DFT results

We ran PBE0-D3(BJ) on r²SCAN+rVV10 geometries on the reaction Sn-O + HF → Sn-F + H-O of one molecule with one Sn-O bond in SnO₂ in the amorphous state (one site picked for a low-lying product, d(Sn–O) = 1.97 Å, ∠Sn–O–Sn = 142°, attacked Sn bound to 5 O, leaving O to 2 Sn) (remark: a learned potential made the glass) and found that its calculated HOMO–LUMO gap at Γ of the initial molecule-free cell is 3.08 eV.
When the reaction H* + H* → H2(g) (recombinative desorption) at the two atoms of the upper terrace's last dimer (Si-H and Si-H) on (001)-oriented silicon with an otherwise bare 2×1 surface and rebonded SB step edges (lateral cell area of 4.73 nm²) is calculated with rev-vdW-DF2//r²SCAN+rVV10 (remark: r2SCAN+rVV10 missed its lab check on barriers; the steps were kept buckled, though a level form with spins is lower in some methods), the activation energy is 2.26 eV and the energy barrier of the reverse surface reaction, from adsorbed products is 0.59 eV.
When a substitutional Cd impurity at the Zn site in zinc telluride (F4̄3m) (neutral charge state) is calculated with r²SCAN + T-matrix and Boltzmann transport (remark: this method missed its lab check; a lower structure may have been missed; this charge state may not be the stable one), the lattice heat conductivity for 1 × 10¹⁷ defects per cubic centimetre at 300 K is 18.1 W/mK, the phonon thermal conductivity at 300 K and a defect density of 1 × 10¹⁸ cm⁻³ is 18.0 W/mK, the phononic thermal conductivity at 300 K with 1 × 10¹⁹ defects per cubic centimetre is 17.5 W/mK, the phonon thermal conductivity at 300 K and a defect density of 1 × 10²⁰ cm⁻³ is 14.6 W/mK and the phonon heat conductivity for 1 × 10²¹ defects per cubic centimeter at 300 K is 8.19 W/mK.
When the reaction MoSCl₄(g) + e⁻ → MoSCl₃(g) + Cl⁻(g) is calculated with B2GP-PLYP-D3(BJ)//ωB97X-D3(BJ) (remark: not checked against measurements), the thermochemical threshold at 0 K is -1.05 eV.
We ran DFT-LDA on P42/nmc-phase HfO₂ with 6.25% Gd and 3.12% Ti cation substitution, compensated by vacancies on 1.56% of the O sites (zero pressure, one Hf₂₉Gd₂TiO₆₃ SQS) (remark: not checked against measurements) and found that its orientationally averaged ε∞ is 5.20.
When Cl on O's site in wurtzite ZnO (P63mc) is calculated with r²SCAN with HSE06 band edges (remark: a further charge may be stable; this method missed its lab check), the maximum stable charge state is 1 e and the lowest thermodynamically stable charge state is 0.00 e.
We ran CCSD(T)//ωB97X-D3(BJ) on the gas-phase dissociation PtMe3(OH) → PtMe3 + OH (remark: not checked against measurements) and found that its ΔE_diss(0 K) is 3.20 eV.
When the reaction Si-O + H2 → Si-H + H-O of one molecule with one Si-O bond in porous organosilicate glass (SiCOH) with two methyl groups to three Si (modelled as Si27C18O45H54) (at one 1.63 Å bond picked as typical, with the attacked Si bonded to 3 O and 1 C, and the leaving O to 2 Si at an angle of 133° to the bond) is calculated with transition-state theory on r²SCAN+rVV10 (remark: not checked against measurements; the glass is a bond-switching model; no tunnelling or back reaction), the log10 prefactor (s⁻¹, incl. ZPE term, 900 °C) is 9.9.
When a Si atom (bonded to 2 O at 1.59 to 1.73 Å and 2 Si at 2.39 to 2.42 Å; 0.3 Å into the Si from the interface) in a stack of Si(001) with an overlayer of Al₂O₃ is calculated with r²SCAN ΔSCF on HSE06 geometries (remark: atoms' shifts narrowly missed their lab check; one small model of the interface; the frozen core made Si's shifts 12% too large in test molecules), the core-level shift (CLS) of Si 2p from its mean binding energy at interior sites of the silicon layer is 1.82 eV.
When Au on Al's site paired with one Al vacancy in purple plague (Fm3̄m) is calculated with GGA-PBEsol (remark: not checked against measurements), the pairing energy for Al vacancy and Au on Al's site (positive = bound) is 0.04 eV.
We ran r²SCAN+rVV10//rev-vdW-DF2 on the reaction Ru(acac)3* → Ru(acac)2* + acac* on Ru(0001) precovered with 3.8 NH per nm² (1.59 nm² cell, acac: acetylacetonate) (remark: the same calculation in rev-vdW-DF2 missed its lab check on clean surfaces' barriers; the barrier may be too high, as the path starts above the reactants' lowest state; DFT didn't follow the whole path) and found that its energy barrier for the surface reaction from the adsorbed initial state is 0.58 eV.
When the adsorbed product of the step OH* + CF3COOH → O2CCF3* + H2O on hydroxylated (1̄11) face of monoclinic-phase ZrO₂ bearing 4.5 bridging OH groups per square nanometer (coverage = 0.75/nm2) is calculated with r²SCAN on r²SCAN+rVV10 geometries (remark: the product may have lower forms), the adsorbate-induced vacuum level shift relative to the adsorbate-free surface is 0.41 eV.
When the gas-phase reaction Al(NEtMe)3 + H2O → Al(NEtMe)2(OH) + HNEtMe is calculated with CCSD(T)//PBE0-D3(BJ) (remark: not checked against measurements), the enthalpy of reaction at 298 K is -53.2 kJ mol⁻¹.
When an O atom (bonded to 2 In, 1 Ga and 1 Zn; to 1 In, 1 Ga and 2 Zn without the defect; 3.08 Å from the defect) at an O vacancy (charge +2; the missing O was bonded to 2 In and 1 Ga; nearest metals In at 2.2 Å, In at 2.5 Å, Ga at 3.0 Å, Ga at 3.1 Å and In at 3.3 Å) in a-InGaZnO (In:Ga:Zn = 3:1:2) is calculated with HSE06 on r²SCAN geometries (remark: such values missed their lab check; a learned potential made the glass; includes a lasting rearrangement of the glass), the ¹⁷O quadrupole coupling C_Q (eQV_zz/h) is -1.79 MHz.
We ran harmonic transition-state theory on rev-vdW-DF2 on the reaction SiHCl* → SiCl* + H* on Ru/Si-terminated CsCl-type RuSi(110) (remark: this method missed its lab check on barriers) and found that its log10(k1/s⁻¹), forward step, T = 200 °C is 10.5, its log10(k1/s⁻¹), forward step, T = 300 °C is 11.0, its log10(k1/s⁻¹), forward step, T = 400 °C is 11.3 and its log10 kb (s⁻¹ per site, unit coverages) at 300 °C is 10.5.
We ran r²SCAN on an O atom (neighbours Ga at 1.86 Å (which has 3 O), Ga at 1.86 Å (4 O), In at 2.33 Å (5 O), Zn at 2.45 Å (5 O); 2.56 Å from the defect) at an O vacancy (charge +1; the missing O was bonded to 2 In and 1 Ga; nearest metals In at 1.7 Å, Ga at 1.9 Å, In at 2.3 Å, Ga at 3.7 Å and Ga at 3.7 Å) in InGaZnO₄ in the amorphous state (remark: not checked against measurements; a learned potential made the glass; this form is never the stable one in HSE06) and found that its one-third of the trace of the ¹⁷O hyperfine tensor is -55.6 MHz, its ¹⁷O hyperfine principal value (smallest in magnitude) is -46.3 MHz, its intermediate-magnitude ¹⁷O A-tensor principal component is -46.5 MHz and its largest-magnitude principal value of the ¹⁷O hyperfine tensor is -73.8 MHz.
We ran r²SCAN on C diffusion along the coincidence interface of Rh(111) with Si-terminated 3C-SiC(111) (4:3 coincidence cell, rotation angle 30°, SiC strained by 0.7% and 0.7%) (remark: this method missed its lab check; an idealized interface) and found that its E(substitutional C) − E(most stable C state there) is 1.19 eV and its energy of interstitial C above the most favourable C configuration there is 0.00 eV.
We ran B3LYP-D4/C-PCM on the third intermediate in the aqueous oxidation of the Si-H bond of SiHF2-H by HO2⁻ (3 further explicit waters, etchant at 1 mol/L, multistep oxidation; at this point: adduct) and found that its silicon–hydrogen separation along the bond to the leaving group is 1.478 Å, its interatomic distance between Si and O in the new bond is 1.954 Å and its new bond–leaving group bond angle is 82 °.
We ran r²SCAN-D4//ωB97X-D3(BJ) on gaseous Rh(OMe) (name: methoxorhodium) (remark: not checked against measurements) and found that its vertical ionization energy is 7.70 eV, its AIE (cation rearranges) is 7.13 eV and its vertical EA is 1.04 eV.
When gaseous SnH2(OH)2 (name: dihydridodihydroxotin) is calculated with r²SCAN-D4//ωB97X-D3(BJ) (remark: not checked against measurements), the vertical ionization energy is 10.41 eV, the IE_ad is 9.80 eV, the adiabatic electron affinity EA_ad is 0.36 eV and the VDE (anion) is 1.69 eV.
We ran scalar-relativistic r²SCAN on a two-atom system of uncharged N and Ag in free space (lowest electronic state found, positive when Ag carries the partial positive charge) and found that its net electric dipole at a pair distance of 0.15 Å is -0.47 D, its net electric dipole at a pair distance of 0.2 Å is -1.18 D, its net electric dipole at a pair distance of 0.25 Å is -1.04 D, its net electric dipole at a pair distance of 0.3 Å is 1.43 D, its net electric dipole at a pair distance of 0.35 Å is 1.06 D and its net electric dipole at a pair distance of 0.4 Å is 0.43 D.
When the gas-phase reaction SeCl2 → SeCl + Cl is calculated with a collision-limit estimate on r²SCAN-D4//PBE0-D3(BJ) (remark: not checked against measurements), the log10 of an upper bound on the high-pressure rate constant in s⁻¹ at 200 °C is -11.4, the log10 of an upper bound on the high-pressure rate constant in s⁻¹ at 300 °C is -6.6 and the log10 of an upper bound on the high-pressure rate constant in s⁻¹ at 400 °C is -3.3.
When an Al atom (in C3H9AlN; bonded to N, and to 3 Ir of the surface) of reacted AlH3(NMe3) (split into C3H9AlN (on Ir) and 3 × H (on Ir)) on bare Ir(111) (coverage 0.98 per nm²) is calculated with r²SCAN ΔSCF on r²SCAN+rVV10 geometries (remark: its lab check passed, but had no case like this; its calibration, in a metal, may not carry over; other products may be lower), the Fermi-referenced Al 2p3/2 XPS binding energy calibrated to a single measured peak is 73.62 eV.
When PdCd (P4/mmm) ((110) top surface, current in that plane and perpendicular to [001], single crystal with fully diffuse surfaces) is calculated with r²SCAN + a Boltzmann size-effect model (remark: not checked against measurements; its bulk resistivity comes from a calculation that missed its lab check), the resistivity of a 5 nm wide square wire at 295 K is 36.5 μΩ cm, the resistivity of a 10 nm wide square wire at 295 K is 20.3 μΩ cm and the resistivity of a 20 nm wide square wire at 295 K is 12.2 μΩ cm.
We ran r²SCAN + spin-orbit coupling on AlLi₂Pd (F4̄3m) (cell and coordinates from the r²SCAN meta-GGA) and found that its resistivity–mean free path product, constant-λ approximation is 8.29 ×10⁻¹⁶ Ω m².
When an In atom (neighbours O at 2.13, 2.23, 2.24, 2.25, 2.26 and 2.29 Å; nearest metal Ga at 3.34 Å; 2.57 Å from the defect) at interstitial H (charge +1; as a hydroxyl; nearest metals In at 2.6 Å, Zn at 2.6 Å, In at 2.6 Å, In at 2.6 Å and In at 2.7 Å) in a-InGaZnO (In:Ga:Zn = 5:1:3) is calculated with HSE06 on r²SCAN geometries (remark: such values missed their lab check, which had only other elements; a learned potential made the glass), the ¹¹⁵In quadrupolar coupling constant C_Q is 136 MHz and the quadrupole asymmetry parameter η is 0.19.
When the gas-phase reaction SiH2Br2 + HF → SiH2FBr + HBr is calculated with transition-state theory on ωB97M(2)//PBE0-D3(BJ) (remark: not checked against measurements; the barrier from the reactants' complex may be much higher), the log10 of the pseudo-first-order rate constant in s⁻¹ at 100 Pa of co-reactant and 200 °C is -8.5, the log10 of the pseudo-first-order rate constant in s⁻¹ at 100 Pa of co-reactant and 300 °C is -6.5 and the log10 of the pseudo-first-order rate constant in s⁻¹ at 100 Pa of co-reactant and 400 °C is -5.0.
We ran r²SCAN+rVV10 on HfO₂ (polar orthorhombic Pca2₁) doped with Yb on 12.5% of the cation sublattice and charge-balanced by vacancies on 3.12% of O sites (at zero stress, one Hf₂₈Yb₄O₆₂ SQS realization, spatially uniform switching, roles of polar and spacer layers exchanged) (remark: this method missed its lab check; real films switch at far lower fields) and found that its theoretical intrinsic coercivity from the steepest slope of the polarization-reversal path, forward is 9.4 MV/cm and its Ec (intrinsic, max. path slope, backward) is 4.6 MV/cm.
We ran optB88-vdW//rev-vdW-DF2 on the reaction Al(N(CH3)2)3* + ScCp2Cl* → Al(N(CH3)2)3Cl* + ScCp2* on Al/Sc-terminated Al3Sc(111) (remark: this method puts whole depositions too far uphill) and found that its ΔE of reaction with adsorbates at infinite separation is 0.04 eV.
When S on Pt's site at the coherent twin boundary on (111) in platinum (Fm3̄m) is calculated with PBEsol on r²SCAN geometries (remark: not checked against measurements; a lower structure may be missing), the E_seg at the site nearest the fault plane, negative for binding is -0.106 eV.
We ran ωB97X-D3(BJ) on gaseous AlMe2(NHtBu) (name: (tert-butylamido)dimethylaluminium) and found that its Hirshfeld charge on Al is 0.56 e, its Hirshfeld charge on each CH3 ligand is -0.19 e and its Hirshfeld charge on the tert-butylamido ligand is -0.17 e.
When the gas-phase reaction BCl2(NMe2) → BCl2 + NMe2 is calculated with PBE0-D3(BJ), the d_reactant(B-N), leaving ligand is 1.387 Å, the Σ(Wiberg-Mayer bond orders) to the leaving ligand is 1.31, the relaxed stretching force constant of the bond being broken is 671 N/m, the Bader charge of the leaving ligand in the reactant is -0.67 e and the unrelaxed electronic dissociation energy is 535 kJ mol⁻¹.